Computed values

Within ωB97M-V//ωB97X-D3(BJ), the gas-phase reaction e + Mn(CO) → CO⁺ + Mn + 2e (remark: not checked against measurements) is found to have a thermochemical threshold energy at 0 K of 14.22 eV.

Within CCSD(T)//ωB97X-D3(BJ), the gas-phase dissociative electron attachment e⁻ + SiMeCl → SiMe⁻ + Cl (remark: not checked against measurements) is found to have a thermochemical threshold energy at 0 K of 3.66 eV.